Simulation summary

## RuAg2Cu3 (P3m1), -1.2% biaxial strain in the (0001) plane
r²SCAN-L results
remark: doubtful
maximum local spin moment: 0.753 μ_B

## Sr2CuCrO3S (Pmmn), spins up-up-down-down
PBEsol+U results
maximum local spin moment: 2.325 μ_B
ΔE relative to the FM-initialised state: 5.169 meV per Cr atom

## CrPt2In (P4/mmm), +2.4% biaxial strain in the (001) plane, other dimensions held
PBEsol results
maximum local spin moment: 3.577 μ_B
elastic strain energy: 20.41 meV/atom
avg. in-plane stress (+ = tension): 8.058 GPa

## ScCoC (P42/mmc), spins alternating (100) planes
r²SCAN results
remark: doubtful
maximum local spin moment: 1.378 μ_B